Calculated properties

Y3Zn2Al7 [R-3m], neutral Y vacancy (20-fold site), 48-atom cell
functional: DFT-r2SCAN
density of electronic states g(E) within roughly 0.4 eV on either side of the Fermi level: 0.300 states/eV per atom

Hf3N4(11-20) surface [R-3m], 8.5 Å film
functional: DFT-r2SCAN
ionisation energy: 3.42 eV

FeRhPd [P4/nmm]
functional: HSE12
density of electronic states g(E) within roughly 0.2 eV on either side of the Fermi level: 0.400 states/eV per atom
spin polarisation near the Fermi level: -42.54 %
max. atomic spin moment m_s: 3.666 μ_B

Hf2TaNb3W2Si4 [Pm]
functional: DFT-PBEsol
theoretical band-gap energy: 0.00 eV

Na6AsPS8 [Pm]
functional: DFT (LDA)
remark: doubtful
hole conductivity effective mass (directional harmonic mean): 4.262 m_0

ordered W0.25Mo0.75Ru(11-20) surface [P-6m2], 5.5 Å film
functional: DFT-HSE06
E_vac − E_F: 4.43 eV

Ba2CN2I2 [C2/m], neutral iodine antisite on the carbon site (IC), 28-atom cell
functional: DD-r2SCANH
remark: doubtful
theoretical largest E_g near the Fermi energy: 3.004 eV

Cd2Zn3SSe4 [C2]
functional: DFT-r2SCAN
hole conductivity effective mass (directional harmonic mean): 0.286 m_0

ordered Sn0.6Ge0.4 [Cm], arsenic atom occupying a germanium lattice site (AsGe) (next to 3 Ge and 1 Sn), 1 in 12
functional: DFT (LDA)
density of electronic states g(E) within roughly 0.4 eV on either side of the Fermi level: 0.134 states/eV per atom

TiNi4(110) surface [I4/m], 11.9 Å film
functional: DFT-r2SCAN
surface energy γ: 2.67 J/m²

LuCu2O4 [I4_1/a], neutral fluorine in an interstitial position (F_i), 28-atom cell
functional: DFT-r2SCAN
density of electronic states g(E) within roughly 0.4 eV on either side of the Fermi level: 0.204 states/eV per atom
spin polarisation near the Fermi level: 71.96 %
net spin magnetisation per cell: 3 μ_B
max. atomic spin moment m_s: 0.392 μ_B

Ti3Ru(010) surface [Immm], 4.4 Å film
functional: HSEsol
theoretical band-gap energy: 0.00 eV

Ca3SiO [Imma], phosphorus atom occupying a silicon lattice site (PSi), 1 in 8
functional: r2SCAN+D3(BJ)-ATM
remark: doubtful
substitution energy: -0.96 eV

CrSnO4 [I-4m2], (100) surface, 7.6 Å film
functional: r2SCAN+rVV10
remark: doubtful: it includes the strain energy of another functional's geometry
surface energy γ: 1.06 J/m²

zircon-type LuVO4 [I4_1/amd]
functional: HISS+SOC
theoretical direct gap E_g,dir: 5.305 eV
measured: band gap = 3.8 eV (single crystal)

Cs2AgAuCl6 [I4/mmm]
functional: HISS+SOC
theoretical band-gap energy: 2.30 eV